1. (100)-oriented tetragonal ZrO₂ surface, 3.6 Å film: PBEsol calculated lowest direct bandgap 3.647 eV; vs measured: ZrO2 (tetragonal, P42/nmc): smallest direct gap 5.87 eV (film, nanostructure, 5 nm layers in Al2O3 nanolaminate, Al2O3 absorption subtracted, optical transmission and reflection)
2. FeB4 (Pnnm), (010) surface, 5.3 Å film: WC electronic DOS in a window of about ±0.2 eV centered on the Fermi energy 0.491 states/eV per atom